| compound | system | functional | strain-induced change in total energy [meV per atom] | mean in-plane normal stress in the tension-positive convention [GPa] |
|---|---|---|---|---|
| Cr3Si-type Nb3Si | -2.25% (001) biaxial strain | PET-OMat-S (machine-learned potential) | 13.22 | -6.721 |